{"formula": "ordered K0.5Na0.5AuO2", "sg": "C2/m", "xc": "HSE06 hybrid DFT", "calculated direct band gap [eV]": 3.42}
{"formula": "2H-WTe2", "xc": "HSE06 hybrid DFT", "calculated direct band gap [eV]": 1.35}
{"formula": "La3MoN5 (lanthanum molybdenum nitride)", "sg": "I4/mcm", "xc": "r2SCAN meta-GGA", "calculated direct band gap [eV]": 1.05}
{"formula": "Na3CoO3 (sodium cobalt oxide)", "sg": "P-1", "xc": "DFT (PBE)", "calculated direct band gap [eV]": 0.54}
{"formula": "MgZn4Te5", "sg": "I-4", "xc": "HSE06 hybrid DFT", "calculated direct band gap [eV]": 2.50}
{"formula": "TlKH2S2", "sg": "I4/m", "xc": "HSE06 hybrid DFT", "calculated direct band gap [eV]": 2.75}
{"formula": "BaMgSnS4 (barium magnesium tin sulfide)", "sg": "Cc", "xc": "DFT (PBE)", "calculated direct band gap [eV]": 2.45}
{"formula": "AlCuSi2O6", "sg": "C2/c", "xc": "r2SCAN meta-GGA", "calculated direct band gap [eV]": 2.00}